First-principles data

| Crystal | Symmetry | System | Functional | Result | observed |
|---|---|---|---|---|---|
| AlInCu2O4 | C2/m, no. 12 | +0.5% (001) biaxial strain | GGA-PBEsol | E_strain 0.544 meV per atom; mean in-plane stress (negative in compression) 1.481 GPa | - |
| WMoS2Se2 | - | sheet, +3.2% uniaxial strain along a shortest lattice vector | r²SCAN | min. optical phonon freq. at Γ (imag. as negative) 116.2 cm-1 | - |
| Sn3Ge3Si2 | P3m1, no. 156 | +1% (11-20) biaxial strain | GFN1-xTB (tight binding) | E_strain 1.799 meV per atom; mean in-plane stress (negative in compression) 1.063 GPa | - |
| delta-SnAu | P6_3/mmc, no. 194 | at 4 GPa | GGA-PBEsol | length of lattice vector a 4.272 Å; c 5.485 Å; density 12.09 g/cm^3; nearest-neighbor distance averaged over all atoms 2.782 Å; shortest Au–neighbor distance in the first coordination shell 2.743 Å; longest Au bond length in the first coordination shell 2.822 Å | SnAu (NiAs type, P63/mmc) at ambient pressure: density 11.6 g/cm³; SnAu (δ, P63/mmc) at ambient pressure: a = 4.323, c = 5.517 Å |
| Y3In4N7 | C2/m | - | mBJ | conduction-band effective mass 0.23 m0 | - |
| In4SiGe3O14 | R-3m, no. 166 | -2% uniaxial strain parallel to [1-100] | PET-OMat-S (machine-learned potential) | E_strain 2.586 meV per atom; uniaxial stress σ (positive in tension) -4.003 GPa | - |
| Al2BiLaO6 | Imm2, no. 44 | - | HSE | calculated lowest direct bandgap 4.491 eV | - |
| Na6Li2CrO6 | R-3 | - | r²SCAN | highest spin moment of any atom 2.150 μB | - |
| Ge3SSe2 | I4/mmm, no. 139 | - | optB88-vdW | V/N 22.7 Å^3/atom | - |
| Au | - | - | LDA | density 19.36 g/cm^3 | density 19.32 g/cm³ (fcc, 273 K) |
| Cd3Se2Te | Immm, no. 71 | - | PET-MAD-S 1.6 (machine-learned potential) | V/N 24.7 Å^3/atom | - |
| Ga2Ni3Gd2 | Pmma, no. 51 | - | PBE+U | enthalpy of formation -0.51 eV atom⁻¹ | - |
| V2SeTe | C2/m | - | GGA-PBEsol | magnetic moment per atom 0.82 Bohr magnetons per atom | - |
| VTiSr2Te6 | P-3m1, no. 164 | - | GGA-PBEsol | length of lattice vector a 7.447 Å; c 5.999 Å; density 5.991 g/cm^3; nearest-neighbor distance averaged over all atoms 2.885 Å | - |
| SiTiN | Pmn2_1, no. 31 | - | GGA-PBEsol | density 4.159 g/cm^3; nearest-neighbor distance averaged over all atoms 1.911 Å; length of lattice vector a 2.725 Å; b 5.183 Å; c 5.087 Å; avg. NN distance at the Si site (3 neighbors) 2.133 Å | - |
| Ba3P4 | Fdd2 | - | PET-OMAD-S+D3(BJ) (machine-learned potential) | enthalpy of formation -1.02 eV atom⁻¹ | - |
| TiSnSr2O6 | Pmm2, no. 25 | - | r²SCAN | calculated lowest direct bandgap 3.287 eV | - |
| Ti3SrBa2O9 | Amm2, no. 38 | +1.2% (001) biaxial strain | GGA-PBEsol | V/N 12.7 Å^3/atom | - |
| SnSi2O6 | C2, no. 5 | - | rigid-ion Morse (force field) | V/N 14.8 Å^3/atom | - |
| Bi3N5 | Imm2, no. 44 | - | LDA | density 9.972 g/cm^3; nearest-neighbor distance averaged over all atoms 2.189 Å; length of lattice vector a 3.461 Å; b 12.70 Å; c 5.283 Å; average Bi-site bond length (first coordination sphere) 2.210 Å | - |
| LiPdCu | Imma | - | GGA-PBEsol | enthalpy of formation -0.16 eV atom⁻¹ | - |
| antifluorite K2PtCl6 | Fm-3m | - | GGA-PBEsol | calculated lowest direct bandgap 1.696 eV | - |
| SiO2 | Cc, no. 9 | +1% uniaxial strain parallel to [010] | GGA-PBE | conduction-band effective mass 0.56 m0 | SiO2 (amorphous): electron mass 0.5 m_e (film, tunnelling effective mass, thermally grown thin oxide, Fowler-Nordheim tunnelling) |
| NiPd2PtSi4 | Pm, no. 6 | - | MACE-MPA-0 (machine-learned potential) | min. optical phonon freq. at Γ (imag. as negative) 69.82 cm-1 | - |